r2SCAN meta-GGA gives rock-salt SSc a net magnetic moment of 0.00 μB per atom.